{"compound": "Ga2HgSe2", "space_group": "R-3m", "method": "r2SCAN+D4", "volume per atom [Å^3/atom]": 26.8}
{"compound": "C5Hf4Nb", "space_group": "R-3m", "method": "r²SCAN", "E_form [eV per atom]": -1.00}
{"compound": "Ca2O4Sn", "space_group": "Fd-3m", "method": "derived from a search for surface states (r2SCAN)", "fraction of the bulk semilocal band gap retained at the surface [%]": 65}
{"compound": "Ti2Ge", "space_group": "I4/mmm", "method": "r2SCAN+rVV10", "weighted surface energy γ̄ (Wulff shape) [J/m^2]": 2.02, "area fraction of the dominant facet family in the Wulff shape [%]": 46, "flatness of the crystal's equilibrium form": 1.04, "elongation of the equilibrium morphology": 1, "sphericity of the equilibrium crystal shape": 0.94, "formation energy of a 5 nm nanoparticle [eV per atom]": -0.406}
{"compound": "Cl6Cs2Si", "space_group": "Fm-3m", "method": "r2SCAN+rVV10", "volume per atom [Å^3/atom]": 28.5}
{"compound": "Co2FeSi", "space_group": "Fm-3m", "system": "(110)-oriented surface", "method": "RPBE", "remark": "on (110), next to Co and Fe", "E_ads(dissociated H2, adjacent fragments, RPBE) [eV]": -1.19}
{"compound": "Li8Ta7MoO24", "space_group": "Cm", "method": "HSE", "calculated band-gap energy [eV]": 2.08}
{"compound": "GeSc2Se", "space_group": "R-3m", "system": "(10-14)-oriented surface", "method": "r2SCAN+rVV10", "work function Φ [eV]": 4.15}
{"compound": "Ba2O7Ta2", "space_group": "Immm", "method": "G0W0@r2SCAN", "calculated Eg^G₀W₀ [eV]": 4.11}
{"compound": "Na2CeO3", "space_group": "C2/c", "method": "HSE", "calculated smallest direct band-gap energy Eg,dir [eV]": 4.36, "calculated band gap including spin-orbit coupling [eV]": 4.27}
{"compound": "Mg2ZnO3", "space_group": "P-3m1", "method": "r2SCAN+U", "volume per atom [Å^3/atom]": 9.4}
{"compound": "Ca2RuSi2", "space_group": "C2/m", "method": "r²SCAN", "modulus of rigidity [GPa]": 45, "tensile modulus [GPa]": 110}
{"compound": "C3O3Rb", "space_group": "C2/m", "method": "r2SCAN+rVV10", "bulk modulus K [GPa]": 31}
{"compound": "NaSe4Tl3", "space_group": "P2/c", "system": "(121)-oriented surface", "method": "r2SCAN+rVV10", "VBM depth below vacuum [eV]": 5.03}
{"compound": "BCo2Fe", "space_group": "Pnma", "method": "the RPA on formation and cohesion (on r2SCAN's orbitals)", "cohesive energy E_coh from ACFDT-RPA [eV per atom]": 4.74}
{"compound": "Ca5Si3", "space_group": "I4/mcm", "system": "face: (0 0 1), rich: Ca", "method": "r²SCAN", "γ_(001) (most stable termination, Ca-rich limit) [J/m^2]": 0.67, "work function of the most stable (001) termination in the Ca-rich limit [eV]": 3.11}